Calculations on LaPtIn6 in P4/mmm with r2SCAN meta-GGA yield a mean Bader basin volume (La) of 27.1 Å³, a mean Bader basin volume (Pt) of 25.6 Å³ and a mean Bader basin volume (In) of 24.8 Å³.

With r2SCAN meta-GGA, we obtain for Mn3Au11 in C2/m a mean Bader basin volume (Mn) of 11.1 Å³ and a mean Bader basin volume (Au) of 18.6 Å³.

Calculations on C12H17NO4 in P-1 with r²SCAN+rVV10 yield a mean Bader basin volume (C) of 8.9 Å³, a mean Bader basin volume (H) of 6.0 Å³, a mean Bader basin volume (O) of 15.4 Å³ and a mean Bader basin volume (N) of 7.1 Å³.

With r²SCAN+rVV10, we obtain for C12H28O4P2Se4 in P-1 a mean Bader basin volume (C) of 9.0 Å³, a mean Bader basin volume (H) of 7.2 Å³, a mean Bader basin volume (P) of 8.7 Å³, a mean Bader basin volume (O) of 14.7 Å³ and a mean Bader basin volume (Se) of 36.1 Å³.

Calculations on ordered FeGa0.25Al0.75 in Pmmm with r2SCAN meta-GGA yield a mean Bader basin volume (Fe) of 14.8 Å³, a mean Bader basin volume (Ga) of 15.9 Å³ and a mean Bader basin volume (Al) of 9.0 Å³.

With r2SCAN meta-GGA, we obtain for Ca2Fe6P5 in I4/mmm a mean Bader basin volume (Ca) of 13.5 Å³, a mean Bader basin volume (Fe) of 11.4 Å³ and a mean Bader basin volume (P) of 20.8 Å³.

Calculations on MgRh3Ir2 in C2/m with r2SCAN meta-GGA yield a mean Bader basin volume (Mg) of 5.0 Å³, a mean Bader basin volume (Rh) of 15.9 Å³ and a mean Bader basin volume (Ir) of 16.1 Å³.

Calculations on α-PbTeO3 with r2SCAN meta-GGA yield a mean Bader basin volume (Pb) of 23.8 Å³, a mean Bader basin volume (Te) of 19.7 Å³ and a mean Bader basin volume (O) of 15.8 Å³.

With r²SCAN+rVV10, we obtain for C12H14N2O4Zn in P-1 a mean Bader basin volume (N) of 11.8 Å³, a mean Bader basin volume (H) of 6.3 Å³, a mean Bader basin volume (Zn) of 10.3 Å³, a mean Bader basin volume (C) of 9.4 Å³ and a mean Bader basin volume (O) of 15.3 Å³.

With r2SCAN meta-GGA, we obtain for Li4PbGeO6 in C2 a mean Bader basin volume (Li) of 3.1 Å³, a mean Bader basin volume (Pb) of 13.3 Å³, a mean Bader basin volume (Ge) of 6.2 Å³ and a mean Bader basin volume (O) of 14.2 Å³.

Calculations on SrPtGa in P63/mmc with r2SCAN meta-GGA yield a mean Bader basin volume (Sr) of 19.2 Å³, a mean Bader basin volume (Pt) of 32.8 Å³ and a mean Bader basin volume (Ga) of 20.3 Å³.

Calculations on NpSe3 in P21/m with r²SCAN+rVV10 yield a mean Bader basin volume (Np) of 19.5 Å³ and a mean Bader basin volume (Se) of 29.6 Å³.

Calculations on ScTe2 in Cmcm with r²SCAN+rVV10 yield a mean Bader basin volume (Sc) of 11.9 Å³ and a mean Bader basin volume (Te) of 38.6 Å³.

Calculations on HfPdAgIn in F-43m with r2SCAN meta-GGA yield a mean Bader basin volume (Hf) of 14.4 Å³, a mean Bader basin volume (Pd) of 20.9 Å³, a mean Bader basin volume (Ag) of 19.2 Å³ and a mean Bader basin volume (In) of 18.2 Å³.

Calculations on Y2SiP in Cmcm with r2SCAN meta-GGA yield a mean Bader basin volume (Y) of 15.9 Å³, a mean Bader basin volume (Si) of 27.1 Å³ and a mean Bader basin volume (P) of 31.2 Å³.

Calculations on Ag5Zn3 in Cmmm with r2SCAN meta-GGA yield a mean Bader basin volume (Ag) of 17.5 Å³ and a mean Bader basin volume (Zn) of 13.5 Å³.

Calculations on YBr3 in R-3 with r²SCAN+rVV10 yield a mean Bader basin volume (Y) of 14.6 Å³ and a mean Bader basin volume (Br) of 40.1 Å³.

Calculations on Zr5Mn4Pt in P4/mmm with r2SCAN meta-GGA yield a mean Bader basin volume (Zr) of 16.6 Å³, a mean Bader basin volume (Mn) of 20.2 Å³ and a mean Bader basin volume (Pt) of 24.2 Å³.

Calculations on LaCoZn2Ga in P4/mmm with r2SCAN meta-GGA yield a mean Bader basin volume (La) of 23.7 Å³, a mean Bader basin volume (Co) of 14.9 Å³, a mean Bader basin volume (Zn) of 18.5 Å³ and a mean Bader basin volume (Ga) of 20.4 Å³.

Calculations on CaCo2GeC in Cmcm with r2SCAN meta-GGA yield a mean Bader basin volume (Ca) of 11.8 Å³, a mean Bader basin volume (Co) of 12.9 Å³, a mean Bader basin volume (Ge) of 17.3 Å³ and a mean Bader basin volume (C) of 12.9 Å³.

With r2SCAN meta-GGA, we obtain for RbNbTeO6 in Imma a mean Bader basin volume (Rb) of 29.0 Å³, a mean Bader basin volume (Nb) of 8.8 Å³, a mean Bader basin volume (Te) of 8.3 Å³ and a mean Bader basin volume (O) of 15.0 Å³.

With r2SCAN meta-GGA, we obtain for K3RhV2O8 in P-3m1 a mean Bader basin volume (K) of 18.1 Å³, a mean Bader basin volume (Rh) of 11.5 Å³, a mean Bader basin volume (V) of 7.5 Å³ and a mean Bader basin volume (O) of 15.2 Å³.

With r²SCAN+U+rVV10, we obtain for KTl2WCl8 in P2/m a mean Bader basin volume (K) of 22.2 Å³, a mean Bader basin volume (Tl) of 31.5 Å³, a mean Bader basin volume (W) of 11.9 Å³ and a mean Bader basin volume (Cl) of 31.3 Å³.

With r²SCAN+rVV10, we obtain for Rb2BaO2 in P21/c a mean Bader basin volume (Rb) of 27.6 Å³, a mean Bader basin volume (Ba) of 27.6 Å³ and a mean Bader basin volume (O) of 20.8 Å³.

Calculations on K3Bi2V3O12 in C2/c with r2SCAN meta-GGA yield a mean Bader basin volume (K) of 19.4 Å³, a mean Bader basin volume (Bi) of 18.5 Å³, a mean Bader basin volume (V) of 7.6 Å³ and a mean Bader basin volume (O) of 16.5 Å³.

Calculations on Cs3NaZn2H8 in P-3m1 with r2SCAN meta-GGA yield a mean Bader basin volume (Cs) of 38.2 Å³, a mean Bader basin volume (Na) of 10.6 Å³, a mean Bader basin volume (Zn) of 16.6 Å³ and a mean Bader basin volume (H) of 13.7 Å³.

With r²SCAN+rVV10, we obtain for InSnS3 in P-31m a mean Bader basin volume (In) of 15.8 Å³, a mean Bader basin volume (Sn) of 20.4 Å³ and a mean Bader basin volume (S) of 28.9 Å³.

With r2SCAN meta-GGA, we obtain for YPt2O4 in I41/a a mean Bader basin volume (Y) of 11.9 Å³, a mean Bader basin volume (Pt) of 14.9 Å³ and a mean Bader basin volume (O) of 10.6 Å³.

Calculations on Rh4Ga21 in Cmce with r2SCAN meta-GGA yield a mean Bader basin volume (Rh) of 18.4 Å³ and a mean Bader basin volume (Ga) of 16.4 Å³.

Calculations on 1T-TiTe2 in P-3m1 with r²SCAN+rVV10 yield a mean Bader basin volume (Ti) of 10.9 Å³ and a mean Bader basin volume (Te) of 35.5 Å³.

Calculations on Ta6NbRu2 in C2/m with r2SCAN meta-GGA yield a mean Bader basin volume (Ta) of 16.4 Å³, a mean Bader basin volume (Nb) of 15.1 Å³ and a mean Bader basin volume (Ru) of 19.5 Å³.

Calculations on Cs2CaBr4 in I4/mmm with r²SCAN+rVV10 yield a mean Bader basin volume (Cs) of 40.8 Å³, a mean Bader basin volume (Ca) of 13.1 Å³ and a mean Bader basin volume (Br) of 43.2 Å³.